At the PET-OMAD-S (machine-learned potential) level, Ge2Pt3SnTi3 in I-4m2 shows a volume of 18.0 Å³/atom.